First-principles data

When Cᵢ (q = 0) in AuRu₂Sc₃ in P4/mmm (24-atom host supercell, chemical potentials taken from the elemental phases) is calculated with MS-PBEl (remark: doubtful: it includes the strain energy of another functional's geometry), the E_f is 0.80 eV.